First-principles data

Calculations on ordered Sr0.5Ca0.5AgAs0.5P0.5 (P3m1, no. 156) (SL with (m, n) = (1, 1)) with PET-OMAD-S (machine-learned potential) yield a shear modulus (Hill average) of 33.76 GPa, a Young's modulus (Hill average) of 85.03 GPa, a highest zone-centre vibration of the computed cell of 235.4 cm⁻¹, a Poisson's ratio (Hill average) of 0.259, a longitudinal speed of sound in a polycrystal of 4.289 km/s and a transverse speed of sound in a polycrystal of 2.446 km/s.
With r²SCAN, we obtain for ordered Mo0.5W0.5Co4Pt (P-4m2, no. 115) (SL with (m, n) = (1, 1)) (remark: doubtful) a density of states within about 0.4 eV of the Fermi level of 0.894 states/eV per atom, a spin polarisation near the Fermi level of -46.42 % and a largest spin moment on one atom of 1.823 μB.